Simulation summary

amorphous InGaZnO4, O atom (bonded to 1 Ga and 3 Zn; 2.78 Å from the defect) at an O vacancy with one H 3.4 Å away (charge -1; as H on metal; the missing O was bonded to 3 In and 1 Ga; the metals nearest to the vacant site are Ga at 1.5 Å, Zn at 1.9 Å, Ga at 2.2 Å, Zn at 3.2 Å and Ga at 3.3 Å) | DFT (r2SCAN) (remark: such values missed their lab check; a learned potential made the glass; metals trap two of the electrons, and in HSE06 such forms are almost never as stable as charge +1) | ¹⁷O quadrupolar coupling constant C_Q -3.33 MHz | quadrupolar asymmetry 0.70
amorphous In-Zn mixed oxide with a molar In-to-Zn ratio of 5:1, O atom (bonded to 4 In at 2.19 to 2.25 Å), sample 7, generated by quenching, no defect introduced | LAK on r2SCAN geometries (remark: such values missed their lab check; a learned potential made the glass) | ¹⁷O quadrupolar coupling constant C_Q 1.73 MHz